Ga3AlTeSe3 [P3m1, No. 156], at 2 GPa by r2SCAN+D3(BJ) -> mean atomic volume 25 Å^3/atom
MgZnO2 [I4_1/amd, No. 141] by LDA (remark: doubtful: it includes the strain energy of another functional's geometry) -> formation energy per atom -2.4 eV per atom
C13H11Br2N2Sb [Cm, No. 8], -0.8% biaxial strain in the (001) plane by r2SCAN -> maximum first-shell Br–neighbour separation r_max 3.054 Å
VFe8 [I4/mmm, No. 139], -1.5% biaxial strain in the (001) plane by PBEsol+DMFT -> largest screened d-shell local moment in the paramagnetic phase 1.571 Bohr magnetons, instantaneous d-shell moment (maximum over sites) 2.240 Bohr magnetons
Ga4AlN2P3 [R3m, No. 160] by PBEsol -> mean atomic volume 16 Å^3/atom
BeCuGaSe3 [Cc, No. 9], +0.5% biaxial strain in the (001) plane by PBE0 -> theoretical electronic band gap 2.7 eV
In2AsSb [Aem2] by r2SCAN -> ρ 5.578 g/cm^3, average distance from each atom to its closest neighbor 2.696 Å, unit cell dimension a 8.976 Å, unit cell dimension b 8.954 Å, lattice constant c 12.63 Å, mean distance d_avg of the 4 nearest atoms from the In site 2.744 Å
SnGaSiN3 [Cc] by SCAN+rVV10 -> median of the energy distribution of optical transitions 5.774 eV
tetragonal Mo2N, +0.8% uniaxial strain along [110] by LDA -> DOS within ~0.2 eV of E_F 0.711 states/eV per atom
huanzalaite (MgWO4), -1.5% uniaxial strain along [010], other dimensions held by r2SCAN -> strain-induced change in total energy 2.183 meV/atom, uniaxial stress σ (positive in tension) -3.784 GPa
CsGaBr6 [P1, No. 1] by SCAN (remark: doubtful) -> hole effective mass m_h* harmonically averaged over directions 1.983 m_0
Fe5RhPt2 [I4/mmm, No. 139], +1% biaxial strain in the (001) plane by r2SCAN -> total magnetic moment per atom 2.1 μ_B/atom